Computed values

At the PBEsol level, rocksalt HfC (+1% uniaxial deformation along [110]) shows an electron-phonon resistivity at 300 K of 14.0 μΩ cm. Experiment gives unstrained HfC (cubic, Fm-3m) a resistivity of 40 μΩ cm (293 K). According to r2SCAN, Zr2ZnIn (space group I4/mmm) has an electron-phonon resistivity at 300 K of 28.0 μΩ cm. At the r2SCAN level, AuNb3 (space group Cmmm, orthorhombic) shows an electron-phonon resistivity at 300 K of 18.8 μΩ cm. At the r2SCAN level, AlRe2 (space group I4/mmm, tetragonal) shows an electron-phonon resistivity at 300 K of 15.1 μΩ cm.